Formula & Symmetry & Case & Theory & Remark & Result \\
\hline
Br1 I1 La2 N2 & - & 2D slab & PBEsol & doubtful & ionisation energy 5.19 eV \\
C1 Si3 Sn2 & No. 44 & - & PBE & doubtful: it includes the strain energy of another functional's geometry & formation energy per atom 0.47 eV per atom \\
Ga4TeSe3 & Cm & sheet, 1 layer & PBE+D3(BJ) & - & cleavage energy 0.30 J m-2 \\
As1 Fe1 Li1 (100) & No. 129 & 3.8 Å film & vdW-DF-C09 & - & density of states within about 0.2 eV of the Fermi energy 0.600 states/eV per atom; spin polarisation of the electronic states near the Fermi level 18.89 %; largest single-site spin moment (m_max) 2.157 μ_B \\
ordered Na0.75Li0.25S (11-20) & No. 187 & 8.6 Å film & vdW-DF & - & E_vac − E_CBM 2.62 eV \\
B1 Cu2 Ga1 Se4 (100) & No. 82 & 10.8 Å film & LDA & - & calculated direct band gap 0.424 eV \\
Hf1 O4 Si1 & No. 216 & neutral silicon-site vacancy (V_Si), 24-atom cell & AM05 & - & net spin magnetic moment per cell 4 μ_B; largest single-site spin moment (m_max) 1.146 μ_B \\
ordered Ta0.75Nb0.25C (010) & No. 12 & 7.9 Å film & r²SCAN & - & ⟨d_NN⟩ 2.140 Å; slab thickness between the outermost nuclei 6.317 Å; separation of the closest pair of atoms 2.079 Å \\